Simulation summary

[r2SCAN] Ti4NbN5 (C2/m): plasma frequency = 6.60 eV, rms Fermi velocity = 6.29 ×10⁵ m/s, resistivity times mean free path = 7.54 ×10⁻¹⁶ Ω m², lowest plasma frequency = 5.98 eV, highest plasma frequency = 6.88 eV, resistivity times mean free path along best axis = 6.96 ×10⁻¹⁶ Ω m²
[r2SCAN+U] Cu2Mn2O7 (C2/c): mean Bader basin volume (Cu) = 10.3 Å³, mean Bader basin volume (Mn) = 7.6 Å³, mean Bader basin volume (O) = 14.4 Å³
[r2SCAN] Sr2LaBiO6 (R-3): electrons per atom (filled shells, La 5d) = 1.3, band centre from the valence band top (filled shells, La 5d) = -1.86 eV, electrons per atom (filled shells, La 4f) = 0.3, band centre from the valence band top (filled shells, La 4f) = -0.88 eV, electrons per atom (filled shells, Bi 6s) = 1.0, band centre from the valence band top (filled shells, Bi 6s) = -7.81 eV
[r2SCAN] NaCdIn2 (Cmcm): unscreened plasma energy of free electrons = 4.65 eV, least unscreened plasma energy over polarisations = 4.02 eV, lowest plasmon = 9.99 eV, plasmonic quality −ε1/ε2 at 633 nm = 0.39, sunlight absorbed by an opaque piece = 33 %, daylight through a 10 nm film = 16 %
[r2SCAN] TaNb2Ru (P4/mmm): states at the Fermi level = 0.43 per eV per atom
[r2SCAN+rVV10] LaPtTe (C2/m): states at the Fermi level = 0.037 per eV per atom
[r2SCAN] Zr2SbP (P63/mmc): mean Bader basin volume (Zr) = 14.7 Å³, mean Bader basin volume (Sb) = 31.7 Å³, mean Bader basin volume (P) = 24.1 Å³
[r2SCAN] OsSi (Pm-3m): nearest neighbours (Os–Si) = 2.54 Å